Computed values

With r²SCAN with HSE06 band edges, we obtain for ScNiSi on InP(001) (remark: this method failed its lab check) a barrier height Φ<sub>Bn</sub> of 0.20 eV and a barrier height Φ<sub>Bp</sub> of 1.13 eV.